RPBE//r2SCAN+rVV10 gives the etch step COF2(g) → COF (on 1 Al and 1 O) + F (on 1 Al), with the surface's Al-Al, Al-O and Al-O parted (COF2 breaking its C-F bond) on bare α-Al2O3(0001) slab (simulation cell of 1.37 nm²) (remark: not checked against measurements; a higher saddle may lie on the way; a lower path may exist) a barrier height ΔE‡ above the adsorbed pre-reaction complex of 0.62 eV, an E(TS) − E(separated reactants) of 0.28 eV and an energy barrier for the reverse reaction of 2.58 eV.
r2SCAN+rVV10 gives the ligand transfer F* + AlH(CH3)2 → H* + AlF(CH3)2, which hands H to a top Al atom (originally bonded to 6 F) on six-coordinate site of α-AlF3(01-12) (surface area of 1.92 nm² per cell) (remark: this method missed its lab check on barriers; a higher saddle may lie on the way; a lower path may exist) an activation energy from the initial state of 1.07 eV, an energy of the transition state relative to the isolated reactants of -0.76 eV, a reverse barrier from the adsorbed products of 2.11 eV and an overall barrier including desorption (largest rise from any state to a later one) of 2.89 eV.
r2SCAN+rVV10 predicts that the reaction Sn (adatom) + Si (top layer) → Sn (top layer) + Si (adatom) (an adatom's exchange into the top layer) on clean Si(001)-(2×1) under +1.5% biaxial strain (A = 2.44 nm² per surface cell) (remark: not checked against measurements; a higher saddle may lie on the way; its electronic state is in doubt) has an activation energy of 1.13 eV and an activation energy for the back reaction of 0.96 eV.
RPBE//r2SCAN+rVV10 predicts that the reaction O-SiH2(NEt2)* + NH3 → O-SiH(NH2)(NEt2)* + H2 (co-reactant's ligand exchange; following O-H* + SiH2(NEt2)2 → O-SiH2(NEt2)* + HNEt2; the grafted Si is bonded to one O of the surface) on α-cristobalite SiO2(101) with a single-silanol surface concentration of 4.9 × 10¹⁴ cm⁻² (in-plane supercell area of 1.63 nm²) (remark: r2SCAN+rVV10 missed its lab check on barriers; a higher saddle may lie on the way) has an intrinsic activation energy (adsorbed state to transition state) of 1.53 eV, a ΔE‡ relative to separated reactants of 1.18 eV and a reverse barrier from the adsorbed products of 1.64 eV.